formula	symmetry	functional	remark	calculated bandgap [eV]	measured
triclinic K24AgBi7Cl48	P-1	HSEsol	-	1.18	-
monoclinic KCuHgHfO4	P2/m	DFT-HSE06	-	3.04	-
Pr4O5Te	P-3m1	DFT-HSE06	4f levels left out	1.71	-
hexagonal HfMo2O8	P63/m	DFT-HSE06	-	5.10	-
monoclinic SiSeS	P21/c	DFT-HSE06	-	3.69	-
tetragonal Cu2ZnSiSe4	I-42m	HSE06 with spin-orbit coupling	-	1.49	Cu2ZnSiSe4 (orthorhombic, wurtzite-derived, Pmn21): band gap 2.2 eV
double perovskite Ba2YBiO6	-	DFT-HSE06	-	4.05	-
rhombohedral La2SnTe	R-3m	DFT-HSE06	-	0.00	-
orthorhombic ScCoGe	Pnma	DFT-HSE06	-	0.00	-
monoclinic LiP3H2	Cc	DFT-HSE06	-	2.78	-
Zn12Sn5Si7N24	P1	DFT-HSE06	-	3.16	-
scheelite-type YVO4	I41/a	DFT-r2SCAN	-	3.17	YVO4 (I41/amd): band gap 3.8 eV
monoclinic Tl4TiS4	P21/c	DD-r2SCANH with spin-orbit coupling	-	3.01	-
hexagonal GdGa2	P6/mmm	DFT-r2SCAN	-	0.00	-
LiCuSc2Se4	Pm	an optimally tuned hybrid with spin-orbit coupling	-	2.08	-
orthorhombic Cs(H2S)(SeH)	Pnma	DFT-HSE06	-	4.06	-
rock-salt LaSb	Fm-3m	DFT-r2SCAN	-	0.00	band gap 0 eV (NaCl type, a metal, no gap)
K4Mg2SiAs4	I-42m	DD-r2SCANH with spin-orbit coupling	-	2.59	-
Cs4ZnSe3	P21/m	DD-r2SCANH with spin-orbit coupling	-	3.86	-
tetragonal Ti4VC5	I4/m	DFT-r2SCAN	-	0.00	-
rhombohedral C51S	R3	DFT-HSE06	-	0.65	-
hexagonal Mo2GeC	P63/mmc	DFT-r2SCAN	-	0.00	-
trigonal Mg11BeB18O39	P3m1	DFT-r2SCAN	-	5.63	-
monoclinic PrC12Br2	C2/m	r2SCAN+rVV10	4f levels left out	0.00	-